Q: What does HSE06-D3(BJ)//r2SCAN+rVV10 give for a neutral Te atom on Ge's site in clean Ge(001) 2×1 (1.28 nm² cell) (remark: r2SCAN+rVV10 missed its lab check; includes a rearrangement of the surface; may include the trapping of the dopant's carrier; the dopant has lost some of that site's bonds)?
A: The E(layer 4, under a dimer row) − E(layer 9) is -1.05 eV.